Computed values

Formula & System & Method & Remark & Result \\
\hline
amorphous In-Zn oxide (In:Zn = 2:1) & In atom (bonded to 5 O; to 4 O without the defect; 3.17 Å from the defect) at an O vacancy (charge +2; the missing O was bonded to 2 In and 1 Zn; nearest metals In at 2.1 Å, Zn at 2.4 Å, In at 3.0 Å, Zn at 3.0 Å and In at 3.2 Å) & LAK on r²SCAN geometries & such values missed their lab check, which had only other elements; a learned potential made the glass; includes a lasting rearrangement of the glass & ¹¹⁵In quadrupolar coupling constant C_Q -279 MHz \\
a-In–Ga–Zn–O with cation ratio In:Ga:Zn = 10:1:1 & In atom (bonded to 6 O at 2.09 to 2.28 Å), defect-free, melt-quenched sample 7 & HSE06 on r²SCAN geometries & such values missed their lab check, which had only other elements; a learned potential made the glass & ¹¹⁵In quadrupolar coupling constant C_Q -202 MHz \\
amorphous In-Ga-Zn oxide (In:Ga:Zn = 3:1:1) & In atom (bonded to 6 O; 3.21 Å from the defect) at an O vacancy (charge +2; the missing O was bonded to 2 In and 1 Ga; nearest metals Ga at 1.7 Å, In at 2.1 Å, In at 2.3 Å, In at 3.2 Å and Ga at 3.3 Å) & LAK on r²SCAN geometries & such values missed their lab check, which had only other elements; a learned potential made the glass & ¹¹⁵In quadrupolar coupling constant C_Q -98 MHz \\
In-Ga-O in the amorphous phase (In:Ga at. ratio 3:1) & In atom (with a share of the trapped electrons; neighbours O at 2.07, 2.10, 2.11 and 2.54 Å; nearest metal Ga at 2.67 Å; 1.87 Å from the defect) at an O vacancy holding one H (charge -1; as H on metal; the missing O was bonded to 3 In and 1 Ga; nearest metals Ga at 1.7 Å, In at 1.9 Å, In at 2.4 Å, In at 2.5 Å and In at 3.6 Å) & LAK on r²SCAN geometries & such values missed their lab check, which had only other elements; a learned potential made the glass; it may ionize in a larger cell; metals trap two of the electrons, and in HSE06 such forms are almost never as stable as charge +1 & ¹¹⁵In quadrupolar coupling constant C_Q 287 MHz; EFG asymmetry parameter η 0.60 \\